Simulation summary

In<sub>2</sub>Al<sub>2</sub>As<sub>3</sub>Bi (No. 38) by r2SCAN0 → computed band gap 0.66 eV
Pt<sub>5</sub>Zn (No. 123) by PET-OMat-S (machine-learned potential) → shear modulus (Hill average) 56.04 GPa, Young's modulus (Hill average) 154.9 GPa, elastic constant C11 326.4 GPa, elastic constant C12 134.9 GPa, elastic constant C13 195.5 GPa, elastic constant C33 258.6 GPa
Hf<sub>2</sub>SSe<sub>2</sub>Te (No. 156) by optB88-vdW → density of states within about 0.2 eV of the Fermi level 0.209 states/eV per atom
Be<sub>3</sub>Cd<sub>2</sub>Zn<sub>2</sub>Te<sub>7</sub> (No. 160) by r²SCAN (remark: without LO-TO splitting) → highest zone-center phonon 479 cm-1
In3ScAl2Sb6 (Pmm2) by LDA → hole mass (harmonic mean over directions) 0.127 m_e
Rb<sub>2</sub>LiInF<sub>6</sub> (No. 225) by WC (remark: without LO-TO splitting) → highest zone-center phonon 497 cm-1
In<sub>3</sub>GaN<sub>2</sub>As<sub>2</sub> (No. 156) by r²SCAN → density 6.097 g/cm³, mean distance to the nearest neighbour 2.268 Å, lattice constant a 3.830 Å, lattice constant c 12.69 Å, mean distance from the N site to its 4 nearest neighbours 2.251 Å
Ba2CdWO6 (#87) by HSE06 → computed smallest direct gap 4.740 eV